DFT results

Crystal; Space group; Case; Functional; Remark; Result
Ti₂IrGe₂(100) slab; P4/mnc, No. 128; film thickness 6.4 Å; DFT-r2SCAN; -; density of states N(E) averaged over approximately E_F ± 0.2 eV 0.587 states/eV per atom
Au₃Cu₂(001) slab; Immm, No. 71; film thickness 7.5 Å; DFT-PBEsol; -; density of states N(E) averaged over approximately E_F ± 0.2 eV 0.305 states/eV per atom
Sr₂Pd₄As₃(100) slab; I4̄m2, No. 119; film thickness 8.5 Å; DFT-PBEsol; doubtful; density of states N(E) averaged over approximately E_F ± 0.2 eV 0.506 states/eV per atom
ScNiSn(100) slab; Pnma, No. 62; film thickness 6.6 Å; DFT-HSE06; -; density of states N(E) averaged over approximately E_F ± 0.2 eV 0.383 states/eV per atom
NbW₂Mo(110) slab; Fm3̄m, No. 225; film thickness 4.5 Å; DFT-PBEsol; -; density of states N(E) averaged over approximately E_F ± 0.2 eV 1.029 states/eV per atom
ScAu₈Ga₂(001) slab; P1̄, No. 2; film thickness 14.8 Å; DFT-r2SCAN; -; density of states N(E) averaged over approximately E_F ± 0.2 eV 0.323 states/eV per atom
Sr5AgO6; C2/m; (010) surface, 10.5 Å film; DFT-r2SCAN; -; density of states N(E) averaged over approximately E_F ± 0.2 eV 0.396 states/eV per atom
LaIr₂GeP; P4/nmm, No. 129; -; DFT-PBEsol; -; "density of states N(E) averaged over approximately E_F ± 0.2 eV 0.455 states/eV per atom; Hill-averaged shear modulus G_H 74.59 GPa; Young's modulus (Voigt–Reuss–Hill average) 197.1 GPa; single-crystal elastic constant C11 250.1 GPa; single-crystal elastic constant C12 143.4 GPa; single-crystal elastic constant C13 148.6 GPa"
Y3ScIr4; P4/mmm; -; DFT (LDA); doubtful; density of states N(E) averaged over approximately E_F ± 0.2 eV 0.352 states/eV per atom
Sr2In2Al; C2/m; (001) surface, 10.5 Å film; OFR2; -; density of states N(E) averaged over approximately E_F ± 0.2 eV 0.547 states/eV per atom
WRh₂Co; -; slab model of the (100) surface, film thickness ca. 8 Å, {0001} surface in the underlying hexagonal setting; DFT-PBEsol; -; "density of states N(E) averaged over approximately E_F ± 0.2 eV 0.897 states/eV per atom; DOS spin polarization near E_F -20.43 %; largest local spin magnetic moment μ_spin 0.965 μB"
SrAl₂H₂(112̄0) slab; P3̄m1, No. 164; film thickness 9.0 Å; vdW-DF2; -; density of states N(E) averaged over approximately E_F ± 0.2 eV 0.396 states/eV per atom